First-principles data

gaseous SH(NMe2)⁻, doublet, in loosely held pieces, anion of: (dimethylamido)hydridosulfur by ωB97X-D3(BJ) => shortest d(S–H) 1.343 Å, R_S–N 4.197 Å